| formula | case | method | remark | length of the breaking Ta-C bond in the transition state [Å] | C-H bond length in the transition state (forming bond) [Å] | magnitude of the TS imaginary frequency with the slab atoms held fixed [cm-1] | net atomic Bader charges summed over the adsorbate in the transition state [e] | zero-point energy correction to the forward activation energy [eV] |
|---|---|---|---|---|---|---|---|---|
| the reaction Ta(CH3)2* + H* → Ta(CH3)* + CH4* on Al-terminated Al3Ta(110) precovered with 17.9 Ta per nm² | 1.4 nm² cell | rev-vdW-DF2 | the barrier may be too high, as the path starts above the reactants' lowest state; a lower path, on which other bonds change too, may exist; the barrier may be too low, as DFT didn't follow the whole path; DFT didn't follow the whole path | 2.39 | 1.48 | 1116 | -0.48 | 0.00 |